First-principles data

We ran DFT-r2SCAN on tetragonal Zr6CoRh (space group #139) and found that its mean atoms-in-molecules (AIM) charge on Zr is 0.52 e, its mean atoms-in-molecules (AIM) charge on Co is -1.17 e and its mean atoms-in-molecules (AIM) charge on Rh is -1.96 e.